{"compound": "free-standing (100)-oriented anatase TiO2 film (I41/amd, 3 cation layers thick)", "system": "bare surfaces", "method": "one-shot HSE06 on r2SCAN+rVV10 orbitals and geometries", "remark": "not checked against measurements; these methods wrongly put other TiO2 phases below rutile", "E_rel of the parent bulk (ref. bulk rutile, P42/mnm) [meV per cation]": -90.5}